DFT results

formula	system	functional	remark	result
silicon dangling bond back-bonded to three silicon atoms near the interface of SiO2 with Si(001)	0.7 Å into the Si from interface 2, total charge 0, reaction: Si• + H2 → Si-H + H	LC-ωPBE	one path at one site in one model; the released atom ends up bonded, not free; an end point may not be fully relaxed; the same calculation in HSE06 missed its lab check	energy of the initial state relative to the neutral dangling bond alone and H2 in the gas 0.05 eV; reaction energy from separated reactants to separated products 0.98 eV
a C dangling bond (backed by three Si) near the interface of SiO2 on the polar faces of 4H-SiC	0.8 Å into the 4H-SiC from interface 2, the C face, (000-1), of 4H-SiC against SiO2, total charge 0, reaction: C• + H2 → C-H + H	r²SCAN	one path at one site in one model; the same calculation in HSE06 missed its lab check	energy of the initial state relative to the neutral dangling bond alone and H2 in the gas 0.60 eV; energy of the transition state relative to the neutral dangling bond alone and H2 in the gas 0.66 eV; reaction energy from separated reactants to separated products 0.26 eV
•N≡Ga3 center near the SiO2 interface with polar GaN surfaces	0.8 Å into the GaN from interface 2, the N face, (000-1), of GaN against SiO2, total charge 0, reaction: N• + H2 → N-H + H	RPBE	one path at one site in one model; not checked against measurements	energy of the initial state relative to the neutral dangling bond alone and H2 in the gas 0.09 eV; energy of the final state relative to the neutral dangling bond alone and H2 in the gas -0.09 eV; reaction energy from separated reactants to separated products -0.15 eV
an N dangling bond (backed by two Si and one Ga) near the interface of Si3N4 on the polar faces of GaN	1.1 Å into the amorphous Si3N4 from interface 1, the Ga face, (0001), of GaN against Si3N4, total charge 0, reaction: N• + H2 → N-H + H	r²SCAN	one path at one site in one model; the released atom ends up bonded, not free; not checked against measurements	energy of the initial state relative to the neutral dangling bond alone and H2 in the gas 1.82 eV; energy of the transition state relative to the neutral dangling bond alone and H2 in the gas 2.01 eV; reaction energy from separated reactants to separated products 0.64 eV
SiO2 on Si0.75Ge0.25(110) coherently strained to Si	Si dangling bond (backed by three Si, a centre of the Pb family) near the interface, 0.9 Å into the Si0.75Ge0.25 from interface 1, total charge 0, reaction: Si• + H2 → Si-H + H	LC-ωPBE	one path at one site in one model; the released atom ends up bonded, not free; the reactants have a lower arrangement; the same calculation in HSE06 missed its lab check	energy of the initial state relative to the neutral dangling bond alone and H2 in the gas 0.32 eV
N dangling bond (backed by two Si) near the interface of Si3N4 on the polar faces of Al0.25Ga0.75N	5.2 Å into the amorphous Si3N4 from interface 1, the metal face, (0001), of Al0.25Ga0.75N against Si3N4, total charge 0, reaction: N• + H2 → N-H + H	RPBE	one path at one site in one model; not checked against measurements	energy of the initial state relative to the neutral dangling bond alone and H2 in the gas 0.74 eV; energy of the transition state relative to the neutral dangling bond alone and H2 in the gas 1.29 eV; energy of the final state relative to the neutral dangling bond alone and H2 in the gas 0.74 eV; reaction energy from separated reactants to separated products 0.39 eV
Si dangling bond back-bonded to three C atoms near the Al2O3/4H-SiC(0001) interface	0.8 Å into the 4H-SiC from interface 1, the Si face, (0001), of 4H-SiC against Al2O3, total charge 0, reaction: Si• + H2 → Si-H + H	LC-ωPBE	one path at one site in one model; the same calculation in HSE06 missed its lab check	energy of the initial state relative to the neutral dangling bond alone and H2 in the gas 0.25 eV; energy of the transition state relative to the neutral dangling bond alone and H2 in the gas 0.76 eV; energy of the final state relative to the neutral dangling bond alone and H2 in the gas 0.61 eV; reaction energy from separated reactants to separated products 0.53 eV